{"formula": "amorphous In-Ga-Zn-O (In:Ga:Zn = 2:1:2)", "case": "mean spectrum of 8 random O atoms, quenched sample no. 6, free of defects, convolved with a 1 eV broadening function, energies calibrated on the observed peak of ZnO", "xc": "r2SCAN with half a core hole", "remark": "such values missed their lab check; a learned potential made the glass", "O K-edge XANES onset energy at σ = 0.25 Mb [eV]": 531.56, "centroid energy of the O K-edge absorption spectrum between 528 and 548 eV [eV]": 538.73, "O K-edge NEXAFS peak position (1st of 2) [eV]": 534.3, "position of the 2nd of 2 oxygen K-edge absorption peaks [eV]": 538.4}
{"formula": "amorphous In-Ga oxide (In:Ga = 1:1)", "case": "O atom (neighbours Ga at 1.83 Å (which has 4 O), In at 2.08 Å (5 O), In at 2.22 Å (6 O)), defect-free, quenched sample 5, 1 eV broadening, energy scale calibrated to ZnO's measured peak", "xc": "LAK with a full core hole on r2SCAN geometries", "remark": "such values missed their lab check; a learned potential made the glass", "O K-edge XANES onset energy at σ = 0.25 Mb [eV]": 531.64, "centroid energy of the O K-edge absorption spectrum between 528 and 548 eV [eV]": 538.48, "O K-edge NEXAFS peak position (1st of 4) [eV]": 533.0, "position of the 2nd of 4 oxygen K-edge absorption peaks [eV]": 536.5, "hν at O K-edge XAS peak 3 of 4 [eV]": 539.3, "oxygen K-edge absorption peak energy (4th of 4 peaks) [eV]": 542.9}
{"formula": "amorphous oxide of In and Zn in the atomic ratio 2:1", "case": "O atom (neighbours In at 2.10 Å (which has 5 O), In at 2.11 Å (3 O), In at 2.29 Å (6 O); 2.41 Å from the defect) at an O vacancy (charge 0; the missing O was bonded to 4 In; nearest metals In at 1.7 Å, In at 2.4 Å, In at 2.5 Å, In at 2.8 Å and Zn at 3.7 Å), 1 eV broadening applied, energy calibrant: measured ZnO peak", "xc": "LAK with a full core hole on r2SCAN geometries", "remark": "such values missed their lab check; a learned potential made the glass; includes a lasting rearrangement of the glass", "O K-edge XANES onset energy at σ = 0.25 Mb [eV]": 529.92, "centroid energy of the O K-edge absorption spectrum between 528 and 548 eV [eV]": 537.87, "O K-edge NEXAFS peak position (1st of 4) [eV]": 530.3, "position of the 2nd of 4 oxygen K-edge absorption peaks [eV]": 532.5, "hν at O K-edge XAS peak 3 of 4 [eV]": 535.6, "oxygen K-edge absorption peak energy (4th of 4 peaks) [eV]": 543.3}
{"formula": "amorphous In-Ga-Zn-O (In:Ga:Zn = 2:1:1)", "case": "O atom (neighbours Ga at 1.82 Å (which has 5 O), In at 2.15 Å (6 O), In at 2.30 Å (6 O), In at 2.53 Å (6 O)), quenched sample no. 8, free of defects, convolved with a 1 eV broadening function, energies calibrated on the observed peak of ZnO", "xc": "r2SCAN with half a core hole", "remark": "such values missed their lab check; a learned potential made the glass", "O K-edge XANES onset energy at σ = 0.25 Mb [eV]": 531.98, "centroid energy of the O K-edge absorption spectrum between 528 and 548 eV [eV]": 538.74, "O K-edge NEXAFS peak position (1st of 3) [eV]": 533.8, "position of the 2nd of 3 oxygen K-edge absorption peaks [eV]": 538.3, "hν at O K-edge XAS peak 3 of 3 [eV]": 545.1}
{"formula": "amorphous oxide of Ga and Zn in the atomic ratio 1:2", "case": "O atom (neighbours Zn at 1.85 Å (which has 3 O), Ga at 1.87 Å (4 O), Ga at 1.91 Å (4 O); 1.99 Å from the defect) at an O vacancy (charge +2; the missing O was bonded to 1 Ga and 2 Zn; nearest metals Zn at 1.8 Å, Ga at 1.9 Å, Zn at 2.2 Å, Ga at 3.1 Å and Zn at 3.4 Å), 1 eV broadening applied, energy calibrant: measured ZnO peak", "xc": "r2SCAN with a full core hole", "remark": "such values missed their lab check; a learned potential made the glass; includes a lasting rearrangement of the glass", "O K-edge XANES onset energy at σ = 0.25 Mb [eV]": 532.35, "centroid energy of the O K-edge absorption spectrum between 528 and 548 eV [eV]": 538.83, "O K-edge NEXAFS peak position (1st of 2) [eV]": 533.6, "position of the 2nd of 2 oxygen K-edge absorption peaks [eV]": 537.3}
{"formula": "amorphous oxide of Ga and Zn in the atomic ratio 5:1", "case": "O atom (neighbours Ga at 1.87 Å (which has 4 O), Ga at 1.87 Å (4 O), Zn at 1.97 Å (4 O); 2.53 Å from the defect) at an O vacancy (charge 0; the missing O was bonded to 2 Ga and 1 Zn; nearest metals Ga at 1.4 Å, Ga at 1.6 Å, Zn at 2.3 Å, Ga at 2.8 Å and Ga at 3.2 Å), 1 eV broadening applied, energy calibrant: measured ZnO peak", "xc": "r2SCAN with a full core hole", "remark": "such values missed their lab check; a learned potential made the glass", "O K-edge XANES onset energy at σ = 0.25 Mb [eV]": 532.99, "centroid energy of the O K-edge absorption spectrum between 528 and 548 eV [eV]": 538.55, "O K-edge NEXAFS peak position (1st of 2) [eV]": 535.4, "position of the 2nd of 2 oxygen K-edge absorption peaks [eV]": 546.1}
{"formula": "amorphous In-Ga-Zn-O (In:Ga:Zn = 3:1:1)", "case": "O atom (neighbours Ga at 1.82 Å (which has 4 O), In at 2.11 Å (6 O), In at 2.19 Å (5 O)), quenched sample no. 7, free of defects, convolved with a 1 eV broadening function, energies calibrated on the observed peak of ZnO", "xc": "r2SCAN with a full core hole", "remark": "such values missed their lab check; a learned potential made the glass", "O K-edge XANES onset energy at σ = 0.25 Mb [eV]": 532.25, "centroid energy of the O K-edge absorption spectrum between 528 and 548 eV [eV]": 538.38, "O K-edge NEXAFS peak position (1st of 2) [eV]": 534.1, "position of the 2nd of 2 oxygen K-edge absorption peaks [eV]": 544.8}
{"formula": "amorphous In-Ga-Zn oxide (In:Ga:Zn = 1:4:1)", "case": "O atom (neighbours Ga at 1.84 Å (which has 4 O), Zn at 1.99 Å (4 O), In at 2.11 Å (6 O); 2.58 Å from the defect) at an O vacancy (charge 0; the missing O was bonded to 2 Ga and 1 Zn; nearest metals Ga at 1.5 Å, Ga at 1.6 Å, Zn at 2.2 Å, Zn at 3.6 Å and Zn at 3.6 Å), 1 eV broadening, energy scale calibrated to ZnO's measured peak", "xc": "LAK with a full core hole on r2SCAN geometries", "remark": "such values missed their lab check; a learned potential made the glass", "O K-edge XANES onset energy at σ = 0.25 Mb [eV]": 531.81, "centroid energy of the O K-edge absorption spectrum between 528 and 548 eV [eV]": 538.52, "O K-edge NEXAFS peak position (1st of 4) [eV]": 533.7, "position of the 2nd of 4 oxygen K-edge absorption peaks [eV]": 536.3, "hν at O K-edge XAS peak 3 of 4 [eV]": 540.0, "oxygen K-edge absorption peak energy (4th of 4 peaks) [eV]": 545.6}
{"formula": "amorphous In-Ga-Zn-O (In:Ga:Zn = 1:3:6)", "case": "O atom (neighbours Ga at 1.88 Å (which has 4 O), Zn at 2.06 Å (4 O), Zn at 2.09 Å (4 O), In at 2.17 Å (5 O); 2.38 Å from the defect) at an O vacancy (charge +2; the missing O was bonded to 1 Ga and 3 Zn; nearest metals Zn at 2.2 Å, Ga at 2.3 Å, Zn at 2.5 Å, Zn at 2.6 Å and Ga at 3.1 Å), 1 eV broadening applied, energy calibrant: measured ZnO peak", "xc": "r2SCAN with a full core hole", "remark": "such values missed their lab check; a learned potential made the glass; includes a lasting rearrangement of the glass", "O K-edge XANES onset energy at σ = 0.25 Mb [eV]": 532.32, "centroid energy of the O K-edge absorption spectrum between 528 and 548 eV [eV]": 538.57, "O K-edge NEXAFS peak position (1st of 4) [eV]": 533.8, "position of the 2nd of 4 oxygen K-edge absorption peaks [eV]": 537.5, "hν at O K-edge XAS peak 3 of 4 [eV]": 541.4, "oxygen K-edge absorption peak energy (4th of 4 peaks) [eV]": 546.0}
{"formula": "amorphous-phase Ga2O3", "case": "O atom (neighbours Ga at 1.79 Å (which has 4 O), Ga at 1.86 Å (5 O), Ga at 1.95 Å (5 O)), quenched sample no. 8, free of defects, convolved with a 1 eV broadening function, energies calibrated on the observed peak of ZnO", "xc": "r2SCAN with a full core hole", "remark": "such values missed their lab check; a learned potential made the glass", "O K-edge XANES onset energy at σ = 0.25 Mb [eV]": 532.95, "centroid energy of the O K-edge absorption spectrum between 528 and 548 eV [eV]": 539.03, "O K-edge NEXAFS peak position (1st of 3) [eV]": 534.5, "position of the 2nd of 3 oxygen K-edge absorption peaks [eV]": 536.4, "hν at O K-edge XAS peak 3 of 3 [eV]": 546.6}
{"formula": "amorphous oxide of In and Ga in the atomic ratio 2:1", "case": "O atom (of a hydroxyl; neighbours Ga at 1.99 Å (which has 5 O), Ga at 2.01 Å (6 O), In at 2.31 Å (6 O); H at 1.022 Å; 1.02 Å from the defect) at interstitial H (charge +1; as a hydroxyl; nearest metals Ga at 2.4 Å, Ga at 2.4 Å, Ga at 2.4 Å, In at 2.8 Å and In at 2.9 Å), 1 eV broadening applied, energy calibrant: measured ZnO peak", "xc": "r2SCAN with half a core hole", "remark": "such values missed their lab check; a learned potential made the glass", "O K-edge XANES onset energy at σ = 0.25 Mb [eV]": 533.47, "centroid energy of the O K-edge absorption spectrum between 528 and 548 eV [eV]": 540.77, "O K-edge NEXAFS peak position (1st of 2) [eV]": 536.1, "position of the 2nd of 2 oxygen K-edge absorption peaks [eV]": 542.0}
{"formula": "amorphous oxide of Ga and Zn in the atomic ratio 1:1", "case": "O atom (neighbours Ga at 1.86 Å (which has 4 O), Ga at 1.93 Å (4 O), Ga at 1.97 Å (4 O); 1.86 Å from the defect) at an O vacancy (charge +2; the missing O was bonded to 2 Ga and 1 Zn; nearest metals Ga at 2.0 Å, Ga at 2.4 Å, Zn at 2.7 Å, Ga at 3.5 Å and Ga at 3.7 Å), 1 eV broadening applied, energy calibrant: measured ZnO peak", "xc": "LAK with a full core hole on r2SCAN geometries", "remark": "such values missed their lab check; a learned potential made the glass", "O K-edge XANES onset energy at σ = 0.25 Mb [eV]": 532.22, "centroid energy of the O K-edge absorption spectrum between 528 and 548 eV [eV]": 538.62, "O K-edge NEXAFS peak position (1st of 3) [eV]": 533.2, "position of the 2nd of 3 oxygen K-edge absorption peaks [eV]": 538.4, "hν at O K-edge XAS peak 3 of 3 [eV]": 544.4}